Simulation summary

We ran DFT-PBEsol on CrB-type NbB (space group Cmcm) (remark: not checked against measurements) and found that its product ρλ of resistivity and mean free path (constant mean free path, along a) is 18.5 ×10⁻¹⁶ Ω m², its product ρλ of resistivity and mean free path (constant mean free path, along b) is 12.6 ×10⁻¹⁶ Ω m², its product ρλ of resistivity and mean free path (constant mean free path, along c) is 12.3 ×10⁻¹⁶ Ω m² and its product ρλ of resistivity and mean free path (constant mean free path, averaged over directions) is 14.0 ×10⁻¹⁶ Ω m².
We ran DFT-PBEsol on SrPtSb (space group P-6m2) (r2SCAN structure) (remark: without dispersion, so weakly bound layers or chains may lie too far apart) and found that its product ρλ of resistivity and mean free path (constant mean free path, along a) is 13.6 ×10⁻¹⁶ Ω m², its product ρλ of resistivity and mean free path (constant mean free path, along c) is 27.6 ×10⁻¹⁶ Ω m² and its product ρλ of resistivity and mean free path (constant mean free path, from the conductivity's mean over directions) is 16.4 ×10⁻¹⁶ Ω m².
We ran LAK on Chevrel phase CaMo6S8 (r2SCAN-optimized geometry) and found that its product ρλ of resistivity and mean free path (constant mean free path, along a) is 41.7 ×10⁻¹⁶ Ω m², its product ρλ of resistivity and mean free path (constant mean free path, along c) is 28.8 ×10⁻¹⁶ Ω m² and its product ρλ of resistivity and mean free path (constant mean free path, from the conductivity's mean over directions) is 36.3 ×10⁻¹⁶ Ω m².
When LuCoGa5 (space group P4/mmm) (r2SCAN-optimized geometry) is calculated with r²SCAN+SOC, the product ρλ of resistivity and mean free path (constant mean free path, along a) is 14.1 ×10⁻¹⁶ Ω m², the product ρλ of resistivity and mean free path (constant mean free path, along c) is 26.2 ×10⁻¹⁶ Ω m² and the product ρλ of resistivity and mean free path (constant mean free path, from the conductivity's mean over directions) is 16.6 ×10⁻¹⁶ Ω m².
When Ru7B3 (space group P6_3mc) (r2SCAN-optimized geometry) is calculated with DFT-HSE06, the product ρλ of resistivity and mean free path (constant mean free path, along a) is 20.3 ×10⁻¹⁶ Ω m², the product ρλ of resistivity and mean free path (constant mean free path, along c) is 11.2 ×10⁻¹⁶ Ω m² and the product ρλ of resistivity and mean free path (constant mean free path, from the conductivity's mean over directions) is 15.9 ×10⁻¹⁶ Ω m².
We ran LAK on Mg2Ga5 (space group I4/mmm) (r2SCAN structure) and found that its product ρλ of resistivity and mean free path (constant mean free path, along a) is 16.9 ×10⁻¹⁶ Ω m², its product ρλ of resistivity and mean free path (constant mean free path, along c) is 30.3 ×10⁻¹⁶ Ω m² and its product ρλ of resistivity and mean free path (constant mean free path, from the conductivity's mean over directions) is 19.8 ×10⁻¹⁶ Ω m².
When CuZr2S4 (space group Fd-3m) (r2SCAN structure) is calculated with DFT-PBEsol, the product ρλ of resistivity and mean free path (constant mean free path) is 21.9 ×10⁻¹⁶ Ω m².
When Zr2Cd (space group I4/mmm) (r2SCAN-optimized geometry) is calculated with DFT-PBEsol, the product ρλ of resistivity and mean free path (constant mean free path, along a) is 11.7 ×10⁻¹⁶ Ω m², the product ρλ of resistivity and mean free path (constant mean free path, along c) is 16.8 ×10⁻¹⁶ Ω m² and the product ρλ of resistivity and mean free path (constant mean free path, from the conductivity's mean over directions) is 13.1 ×10⁻¹⁶ Ω m².
When C15 YIr2 (space group Fd-3m) (r2SCAN structure) is calculated with DFT-r2SCAN, the product ρλ of resistivity and mean free path (constant mean free path) is 24.9 ×10⁻¹⁶ Ω m².
We ran r²SCAN+SOC on titanium aluminum carbide 312 MAX phase (remark: not checked against measurements) and found that its product ρλ of resistivity and mean free path (constant mean free path, along a) is 15.0 ×10⁻¹⁶ Ω m², its product ρλ of resistivity and mean free path (constant mean free path, along c) is 66.3 ×10⁻¹⁶ Ω m² and its product ρλ of resistivity and mean free path (constant mean free path, averaged over directions) is 20.2 ×10⁻¹⁶ Ω m².
We ran TASK on FeSi-type PdAl (remark: not checked against measurements) and found that its product ρλ of resistivity and mean free path (constant mean free path) is 18.5 ×10⁻¹⁶ Ω m².
When Y5Al3C4 (space group P4/mbm) (r2SCAN-optimized geometry) is calculated with DFT-PBEsol, the product ρλ of resistivity and mean free path (constant mean free path, along a) is 39.4 ×10⁻¹⁶ Ω m², the product ρλ of resistivity and mean free path (constant mean free path, along c) is 20.8 ×10⁻¹⁶ Ω m² and the product ρλ of resistivity and mean free path (constant mean free path, from the conductivity's mean over directions) is 30.3 ×10⁻¹⁶ Ω m².
When Zr4Al3 (space group P6/mmm) is calculated with r²SCAN+SOC (remark: not checked against measurements), the product ρλ of resistivity and mean free path (constant mean free path, along a) is 21.9 ×10⁻¹⁶ Ω m², the product ρλ of resistivity and mean free path (constant mean free path, along c) is 12.2 ×10⁻¹⁶ Ω m² and the product ρλ of resistivity and mean free path (constant mean free path, averaged over directions) is 17.3 ×10⁻¹⁶ Ω m².
When LaAuSb2 (space group P4/nmm) (r2SCAN-optimized geometry) is calculated with DFT-PBEsol (remark: without dispersion, so weakly bound layers or chains may lie too far apart), the product ρλ of resistivity and mean free path (constant mean free path, along a) is 17.5 ×10⁻¹⁶ Ω m², the product ρλ of resistivity and mean free path (constant mean free path, along c) is 104 ×10⁻¹⁶ Ω m² and the product ρλ of resistivity and mean free path (constant mean free path, from the conductivity's mean over directions) is 24.3 ×10⁻¹⁶ Ω m².
When orthorhombic iridium monosilicide (relaxed using the r2SCAN functional, b the shortest axis and c the longest) is calculated with DFT-PBEsol (remark: the lattice has imaginary phonons at 295 K in one or more functionals), the product ρλ of resistivity and mean free path (constant mean free path, along a) is 60.1 ×10⁻¹⁶ Ω m², the product ρλ of resistivity and mean free path (constant mean free path, along b) is 8.11 ×10⁻¹⁶ Ω m², the product ρλ of resistivity and mean free path (constant mean free path, along c) is 24.2 ×10⁻¹⁶ Ω m² and the product ρλ of resistivity and mean free path (constant mean free path, from the conductivity's mean over directions) is 16.6 ×10⁻¹⁶ Ω m².
We ran LAK on MgAlSi (space group Pnma) (relaxed using the r2SCAN functional, b the shortest axis and c the longest) and found that its product ρλ of resistivity and mean free path (constant mean free path, along a) is 42.6 ×10⁻¹⁶ Ω m², its product ρλ of resistivity and mean free path (constant mean free path, along b) is 10.1 ×10⁻¹⁶ Ω m², its product ρλ of resistivity and mean free path (constant mean free path, along c) is 13.4 ×10⁻¹⁶ Ω m² and its product ρλ of resistivity and mean free path (constant mean free path, from the conductivity's mean over directions) is 15.2 ×10⁻¹⁶ Ω m².
We ran r²SCAN+SOC on YRh3Si2 (space group P6/mmm) (r2SCAN-optimized geometry) and found that its product ρλ of resistivity and mean free path (constant mean free path, along a) is 38.9 ×10⁻¹⁶ Ω m², its product ρλ of resistivity and mean free path (constant mean free path, along c) is 7.92 ×10⁻¹⁶ Ω m² and its product ρλ of resistivity and mean free path (constant mean free path, from the conductivity's mean over directions) is 16.9 ×10⁻¹⁶ Ω m².
When ScNiB4 (space group Pbam) (r2SCAN-optimized geometry with lattice parameters c < a < b) is calculated with LAK, the product ρλ of resistivity and mean free path (constant mean free path, along a) is 18.3 ×10⁻¹⁶ Ω m², the product ρλ of resistivity and mean free path (constant mean free path, along b) is 30.2 ×10⁻¹⁶ Ω m², the product ρλ of resistivity and mean free path (constant mean free path, along c) is 11.1 ×10⁻¹⁶ Ω m² and the product ρλ of resistivity and mean free path (constant mean free path, from the conductivity's mean over directions) is 16.8 ×10⁻¹⁶ Ω m².
We ran DFT-PBEsol on LaPt4Ge12 (space group Im-3) (r2SCAN structure) and found that its product ρλ of resistivity and mean free path (constant mean free path) is 16.9 ×10⁻¹⁶ Ω m².
We ran DFT-PBEsol on La2Cu2In (space group P4/mbm) (r2SCAN-optimized geometry) and found that its product ρλ of resistivity and mean free path (constant mean free path, along a) is 20.5 ×10⁻¹⁶ Ω m², its product ρλ of resistivity and mean free path (constant mean free path, along c) is 13.8 ×10⁻¹⁶ Ω m² and its product ρλ of resistivity and mean free path (constant mean free path, from the conductivity's mean over directions) is 17.6 ×10⁻¹⁶ Ω m².
When PbPt2O4 (space group P-1) (structure optimized with r2SCAN, axes chosen so that c > b > a) is calculated with DFT-PBEsol, the product ρλ of resistivity and mean free path (constant mean free path, from the conductivity's mean over directions) is 27.5 ×10⁻¹⁶ Ω m².
When Ti3B4 (space group Immm) (structure optimized with r2SCAN, axes chosen so that c > b > a) is calculated with LAK, the product ρλ of resistivity and mean free path (constant mean free path, along a) is 8.68 ×10⁻¹⁶ Ω m², the product ρλ of resistivity and mean free path (constant mean free path, along b) is 19.6 ×10⁻¹⁶ Ω m², the product ρλ of resistivity and mean free path (constant mean free path, along c) is 22.2 ×10⁻¹⁶ Ω m² and the product ρλ of resistivity and mean free path (constant mean free path, from the conductivity's mean over directions) is 14.2 ×10⁻¹⁶ Ω m².
We ran LAK on Ir4Si5 (space group P2_1/m) (relaxed using the r2SCAN functional, b the shortest axis and c the longest) and found that its product ρλ of resistivity and mean free path (constant mean free path, from the conductivity's mean over directions) is 29.1 ×10⁻¹⁶ Ω m².
When La7Pt3 (space group P63mc) (r2SCAN structure) is calculated with DFT-r2SCAN, the product ρλ of resistivity and mean free path (constant mean free path, along a) is 39.2 ×10⁻¹⁶ Ω m², the product ρλ of resistivity and mean free path (constant mean free path, along c) is 26.5 ×10⁻¹⁶ Ω m² and the product ρλ of resistivity and mean free path (constant mean free path, from the conductivity's mean over directions) is 33.8 ×10⁻¹⁶ Ω m².
When YMg4Cu (space group Cmmm) (r2SCAN-optimized geometry with lattice parameters c < a < b) is calculated with DFT-PBEsol, the product ρλ of resistivity and mean free path (constant mean free path, along a) is 25.3 ×10⁻¹⁶ Ω m², the product ρλ of resistivity and mean free path (constant mean free path, along b) is 28.3 ×10⁻¹⁶ Ω m², the product ρλ of resistivity and mean free path (constant mean free path, along c) is 13.2 ×10⁻¹⁶ Ω m² and the product ρλ of resistivity and mean free path (constant mean free path, from the conductivity's mean over directions) is 19.9 ×10⁻¹⁶ Ω m².
We ran DFT-r2SCAN on LaOs4B4 (space group P4_2/n) (r2SCAN-optimized geometry) and found that its product ρλ of resistivity and mean free path (constant mean free path, along a) is 23.4 ×10⁻¹⁶ Ω m², its product ρλ of resistivity and mean free path (constant mean free path, along c) is 16.2 ×10⁻¹⁶ Ω m² and its product ρλ of resistivity and mean free path (constant mean free path, from the conductivity's mean over directions) is 20.4 ×10⁻¹⁶ Ω m².
When MgIn3 (space group Pm-3m) (r2SCAN-optimized geometry) is calculated with DFT-PBEsol, the product ρλ of resistivity and mean free path (constant mean free path) is 9.41 ×10⁻¹⁶ Ω m².
We ran r²SCAN+SOC on Rh7B3 (space group P6_3mc) (r2SCAN-optimized geometry) and found that its product ρλ of resistivity and mean free path (constant mean free path, along a) is 14.7 ×10⁻¹⁶ Ω m², its product ρλ of resistivity and mean free path (constant mean free path, along c) is 18.4 ×10⁻¹⁶ Ω m² and its product ρλ of resistivity and mean free path (constant mean free path, from the conductivity's mean over directions) is 15.8 ×10⁻¹⁶ Ω m².
When La2Zn17 (space group R-3m) (r2SCAN-optimized geometry) is calculated with LAK, the product ρλ of resistivity and mean free path (constant mean free path, along a) is 22.1 ×10⁻¹⁶ Ω m², the product ρλ of resistivity and mean free path (constant mean free path, along c) is 20.8 ×10⁻¹⁶ Ω m² and the product ρλ of resistivity and mean free path (constant mean free path, from the conductivity's mean over directions) is 21.6 ×10⁻¹⁶ Ω m².
We ran DFT-HSE06 on Ba5Al5Sn (space group P-6m2) (r2SCAN-optimized geometry) and found that its product ρλ of resistivity and mean free path (constant mean free path, along a) is 46.6 ×10⁻¹⁶ Ω m², its product ρλ of resistivity and mean free path (constant mean free path, along c) is 58.5 ×10⁻¹⁶ Ω m² and its product ρλ of resistivity and mean free path (constant mean free path, from the conductivity's mean over directions) is 50.0 ×10⁻¹⁶ Ω m².
When L12 ZrIr3 (space group Pm-3m) is calculated with DFT-PBEsol (remark: not checked against measurements), the product ρλ of resistivity and mean free path (constant mean free path) is 7.83 ×10⁻¹⁶ Ω m².
When bcc lithium is calculated with RPBE (remark: not checked against measurements), the product ρλ of resistivity and mean free path (constant mean free path) is 9.67 ×10⁻¹⁶ Ω m².